DFT-r2SCAN predicts that H trapped at a vacancy of N in TaN (P-6m2) (H next to 6 Ta and 2 N) has a nearest H–Ta separation of 2.24 Å, a nearest H–N separation of 2.89 Å and an off-centre distance of hydrogen from the closest ideal nitrogen site (vacated) of 0.00 Å.